First-principles data

monoclinic ordered Zr0.5Ti2.5N2 in C2/m, interstitial Be atom by r2SCAN → binding energy of one added Be atom -1.07 eV, volume that one added Be atom takes up 7.9 Å³, change of the cell's net moment with one Be atom added 0.00 μB
monoclinic Sc6Sb5Te in C2/m, interstitial Be atom by r²SCAN+rVV10 (remark: sensitive to the k-mesh) → binding energy of one added Be atom -1.31 eV
hexagonal Ni6NdGe4 in P-6m2, interstitial Be atom by r2SCAN (remark: 4f moments left out) → binding energy of one added Be atom -1.51 eV, volume that one added Be atom takes up 14.6 Å³, change of the cell's net moment with one Be atom added 0.00 μB
rhombohedral MoHfC2 in R3m, interstitial Be atom by r2SCAN → binding energy of one added Be atom -1.35 eV, volume that one added Be atom takes up 5.2 Å³, change of the cell's net moment with one Be atom added 0.00 μB
tetragonal AlFe3Si2 in P4/mmm, interstitial Be atom by r2SCAN (remark: with the framework broken) → binding energy of one added Be atom -3.42 eV
MAX-phase InZr2N, interstitial Be atom by r2SCAN → binding energy of one added Be atom -1.33 eV, volume that one added Be atom takes up 4.6 Å³, change of the cell's net moment with one Be atom added 0.00 μB
monoclinic ordered Hf0.5Zr2.5C2 in C2/m, interstitial Be atom by r2SCAN → binding energy of one added Be atom -1.01 eV, volume that one added Be atom takes up 9.4 Å³, change of the cell's net moment with one Be atom added 0.00 μB
monoclinic CdNa2Ge2Se6 in Cc, interstitial Be atom by r²SCAN+rVV10 → binding energy of one added Be atom -0.05 eV, volume that one added Be atom takes up 5.4 Å³, change of the cell's net moment with one Be atom added 0.00 μB